Simulation summary

When the (110) surface plane of cubic MnAu₂Ga (Fm3̄m) (t_film = 4.5 Å) is calculated with LDA, the calculated band gap is 0.00 eV.

We ran HSE06 on the (100) surface plane of tetragonal SrPd₂Si₂ (I4/mmm) (t_film = 10.7 Å) and found that its calculated band gap is 0.00 eV.

When monoclinic MgHg₂Se₃ (Cm) is calculated with HSE06, the calculated band gap is 0.98 eV.

We ran optB88-vdW on the (110) surface plane of tetragonal ordered Sn₀.₅Ge₀.₅O₂ (I4₁md) (t_film = 9.2 Å) and found that its calculated band gap is 1.10 eV.

When the (001) surface plane of monoclinic ScNb₂O₆ (P2₁/c) (t_film = 5.7 Å) is calculated with HSE06, the calculated band gap is 0.00 eV.

When the (100) surface plane of tetragonal NdNi₂Sb₂ (P4/nmm) (t_film = 4.4 Å) is calculated with PBEsol, the calculated band gap is 0.00 eV.

When the (112̄0) surface plane of trigonal RaGaAs (P3m1) (t_film = 6.5 Å) is calculated with HISS, the calculated band gap is 0.64 eV.

When the (001) surface plane of scheelite erbium orthovanadate (t_film = 5.5 Å) is calculated with r2SCAN, the calculated band gap is 2.85 eV.

When orthorhombic magnesium telluride (Cmc2₁) is calculated with GW (G0W0 from r2SCAN), the calculated band gap is 4.02 eV. In the lab, MgTe (phase not stated) shows a band gap of 3.49 eV.

When monoclinic Na₂LaSbTe₄ (P2/m) is calculated with PBEsol, the calculated band gap is 0.87 eV.

When the (110) surface of CeHg (Pm-3m) (8.0 Å film) is calculated with r2SCAN+SOC, the calculated band gap is 0.00 eV.

When the (110) surface plane of tetragonal Ti₄CuZn (P4/mmm) (t_film = 4.1 Å) is calculated with HSE06, the calculated band gap is 0.00 eV.

When the (100) surface plane of tetragonal CaAg₃In (I4mm) (t_film = 6.2 Å) is calculated with HSE06, the calculated band gap is 0.00 eV.

When the (100) surface of CaNiCN (P4/nmm) (10.3 Å film) is calculated with r2SCAN+rVV10, the calculated band gap is 0.00 eV.

When the (100) surface plane of triclinic Mo₂RuTe₄ (P1̄) (t_film = 13.8 Å) is calculated with LAK, the calculated band gap is 0.34 eV.

We ran HSE06 on the (100) surface of TaRuCu2 (I4/mmm) (7.3 Å film) and found that its calculated band gap is 0.00 eV.

We ran PBEsol on tetragonal Fe₂Pt₃Ni (P4/mmm) and found that its calculated band gap is 0.00 eV.

We ran r2SCAN+SOC on the (110) surface plane of tetragonal Zr₂PdGa (P4/mmm) (t_film = 6.4 Å) and found that its calculated band gap is 0.00 eV.

We ran r2SCAN on the (101) surface plane of tetragonal Pt₅Zn₄Ga (P4/mmm) (t_film = 11.2 Å) and found that its calculated band gap is 0.00 eV.

We ran HSE06 on the (112̄0) surface plane of rhombohedral In₂Al₂BAs₅ (R3m) (t_film = 6.0 Å) and found that its calculated band gap is 0.66 eV.

We ran HSE12s on orthorhombic AuRhGeSe₄ (Imma) and found that its calculated band gap is 0.56 eV.

We ran HSEsol on the (110) surface of Ba3Mg4La (P4/mmm) (11.7 Å film) and found that its calculated band gap is 0.00 eV.

When the (010) surface plane of monoclinic In₂HfSiO₇ (Cm) (t_film = 8.8 Å) is calculated with HSE06, the calculated band gap is 4.26 eV.

We ran HSE06 on monoclinic Hf₃Ni₂SiGe₃ (Cm) and found that its calculated band gap is 0.00 eV.

When the (010) surface of IrAsTe (Pca21) (6.2 Å film) is calculated with PBEsol, the calculated band gap is 0.66 eV.

When the (010) surface plane of orthorhombic Cs₂PdS₂ (Immm) (t_film = 11.0 Å) is calculated with PBEsol, the calculated band gap is 0.52 eV.

When triclinic Be₂Sn₂P₂BiSb (P1) is calculated with HSE12, the calculated band gap is 0.70 eV.

When SrPt2CuGa (I-4m2) is calculated with PBEsol+SOC, the calculated band gap is 0.00 eV.

When tetragonal ScZrRuAg (P4mm) is calculated with HSEsol+SOC, the calculated band gap is 0.00 eV.

We ran r2SCAN on cubic Zr₆AgZn (Pm3̄) and found that its calculated band gap is 0.00 eV.

We ran r2SCAN on the (11-20) surface of CaIrGaAl (R3m) (12.8 Å film) and found that its calculated band gap is 0.00 eV.

When the (110) surface plane of tetragonal Hf₃Zr₂CN₄ (I4mm) (t_film = 9.1 Å) is calculated with HSE06, the calculated band gap is 0.00 eV.